First-principles data

Task: estimate the PBEsol+D3 result for cubic ZnS (+2% biaxial (001) strain at constant perpendicular cell length).
Answer: calculated direct band gap 2.191 eV
In experiments on unstrained ZnS (sphalerite, F-43m), the band gap is 3.6 eV (at Γ).

Q: What does GLLB-SC give for NaHF₂ (R3̄m) (pressurized to 2 GPa)?
A: The calculated direct band gap is 13.42 eV.